Formula	Space group	System	Method	Result
trigonal ordered Mg0.2Cd0.8O	P3m1	(11-20) face	r²SCAN	E_surf 0.9 J/m2
tetragonal Pd5InAs	P4/mmm	-	r²SCAN	density ρ 10.53 g/cm³; E_compound − E_competing phases -41 meV/atom; density of states at the Fermi energy 0.16 per eV per atom